Simulation summary

* Ge5C2F2 [P-1]: r2SCAN+rVV10 calculated density 4.41 g/cm^3, E_hull (compound itself excluded from the hull) 82 meV per atom, E_coh per atom 4.82 eV/atom, DOS at the Fermi level 0.01 per eV per atom
* NiPd2O3 [Pm]: r2SCAN+U calculated density 7.68 g/cm^3, E_hull (compound itself excluded from the hull) 91 meV per atom, DOS at the Fermi level 0.26 per eV per atom
* Mg3RhO6 [Ia-3]: r²SCAN calculated density 4.28 g/cm^3, E_hull (compound itself excluded from the hull) 138 meV per atom, E_coh per atom 4.70 eV/atom
* Zn3MoO5 [P1]: r²SCAN calculated density 5.79 g/cm^3, E_hull (compound itself excluded from the hull) 63 meV per atom, E_coh per atom 4.44 eV/atom
* Nb5Se4 [I4/m]: r²SCAN calculated density 7.60 g/cm^3, E_hull (compound itself excluded from the hull) 12 meV per atom, E_coh per atom 5.50 eV/atom, DOS at the Fermi level 0.53 per eV per atom
* TiTaNb3Te2Se6 [P63/mmc]: PBEsol calculated density 7.62 g/cm^3, DOS at the Fermi level 0.27 per eV per atom
* Hf3WN6 [P21/c], spin-paired calculation: r²SCAN calculated density 12.63 g/cm^3, E_coh per atom 6.91 eV/atom, DOS at the Fermi level 0.064 per eV per atom
* Pt4CuSb3 [R-3m]: r2SCAN+rVV10 calculated density 13.35 g/cm^3, E_hull (compound itself excluded from the hull) 23 meV per atom, E_coh per atom 4.97 eV/atom, DOS at the Fermi level 0.47 per eV per atom